Crystal	Symmetry	Case	Theory	Remark	Result
HgAg2GeTe2Se2	C2	substitutional Sn impurity at the Ag site	a hydrogen-like model (on r2SCAN+rVV10's band mass)	a hydrogen-like estimate	donor level below the CBM (DD-RSH-CAM) 0.01 eV
Sn3O4	P21/c	Cu interstitial	the study of a defect in DD-RSH-CAM (with r2SCAN+rVV10's lattice and size correction)	-	donor level below the CBM (DD-RSH-CAM) 0.37 eV; DD-RSH-CAM acceptor transition level of the defect relative to the valence band maximum 2.55 eV; min(E_T − E_V, E_C − E_T) for the deepest defect level in DD-RSH-CAM 0.37 eV
ordered ZnSe0.25S0.75	R3m	F interstitial	the study of a defect in DD-RSH-CAM (with r2SCAN's lattice and size correction)	-	donor level below the CBM (DD-RSH-CAM) 2.70 eV; DD-RSH-CAM acceptor transition level of the defect relative to the valence band maximum 0.66 eV; min(E_T − E_V, E_C − E_T) for the deepest defect level in DD-RSH-CAM 0.66 eV
BiAlS3	Ama2	interstitial Cu	the study of a defect in DD-RSH-CAM (with r2SCAN+rVV10's lattice and size correction)	-	donor level below the CBM (DD-RSH-CAM) 0.55 eV; DD-RSH-CAM acceptor transition level of the defect relative to the valence band maximum 2.47 eV; min(E_T − E_V, E_C − E_T) for the deepest defect level in DD-RSH-CAM 0.88 eV
Mg3CdS4	P-43m	Li on Mg's site	the study of a defect in DD-RSH-CAM (with r2SCAN's lattice and size correction)	-	donor level below the CBM (DD-RSH-CAM) 3.18 eV; DD-RSH-CAM acceptor transition level of the defect relative to the valence band maximum 1.54 eV; min(E_T − E_V, E_C − E_T) for the deepest defect level in DD-RSH-CAM 1.54 eV
Ca3Si2O7	P21/c	B on Si's site	the study of a defect in DD-RSH-CAM (with r2SCAN's lattice and size correction)	-	donor level below the CBM (DD-RSH-CAM) 5.50 eV; DD-RSH-CAM acceptor transition level of the defect relative to the valence band maximum 3.46 eV; min(E_T − E_V, E_C − E_T) for the deepest defect level in DD-RSH-CAM 3.46 eV
ordered GeSe0.5S0.5	P21/m	P interstitial	the study of a defect in DD-RSH-CAM (on r2SCAN+rVV10's structures)	-	donor level below the CBM (DD-RSH-CAM) 0.95 eV; DD-RSH-CAM acceptor transition level of the defect relative to the valence band maximum 0.55 eV; min(E_T − E_V, E_C − E_T) for the deepest defect level in DD-RSH-CAM 0.55 eV
brownmillerite-type In2Sr2O5	-	substitutional Ag impurity at the In site	the study of a defect in DD-RSH-CAM (in r2SCAN's lattice)	-	donor level below the CBM (DD-RSH-CAM) 2.65 eV; DD-RSH-CAM acceptor transition level of the defect relative to the valence band maximum 1.80 eV; min(E_T − E_V, E_C − E_T) for the deepest defect level in DD-RSH-CAM 1.80 eV
Zn3SeS2	Cc	Zn on Se's site	the study of a defect in DD-RSH-CAM (with r2SCAN's lattice and size correction)	-	donor level below the CBM (DD-RSH-CAM) 1.49 eV; DD-RSH-CAM acceptor transition level of the defect relative to the valence band maximum 3.08 eV; min(E_T − E_V, E_C − E_T) for the deepest defect level in DD-RSH-CAM 1.55 eV
zincblende MgSe	F-43m	substitutional Cl impurity at the Se site	a hydrogen-like model (on r2SCAN+rVV10's band mass)	a hydrogen-like estimate	donor level below the CBM (DD-RSH-CAM) 0.07 eV; min(E_T − E_V, E_C − E_T) for the deepest defect level in DD-RSH-CAM 0.07 eV
SnBrCl	Pnma	Ag interstitial	the study of a defect in DD-RSH-CAM (with r2SCAN+rVV10's lattice and size correction)	-	donor level below the CBM (DD-RSH-CAM) 1.07 eV; DD-RSH-CAM acceptor transition level of the defect relative to the valence band maximum 2.86 eV; min(E_T − E_V, E_C − E_T) for the deepest defect level in DD-RSH-CAM 1.07 eV
ordered Cd0.5Zn0.5Te0.75Se0.25	C2	native Cd interstitial	the study of a defect in DD-RSH-CAM (with r2SCAN+rVV10's lattice and size correction)	-	donor level below the CBM (DD-RSH-CAM) 0.24 eV; min(E_T − E_V, E_C − E_T) for the deepest defect level in DD-RSH-CAM 0.60 eV